compound  space group  theory  result  expt.
zircon gadolinium vanadate  -  r2SCAN+rVV10  density 5.53 g/cm³; energy above competing phases -211 meV/atom; cohesive energy 6.73 eV/atom  density 5.47 g/cm³ (single crystal)
AuFeSe2  Pna21, No. 33  r²SCAN  net magnetic moment 0.00 μB/atom  -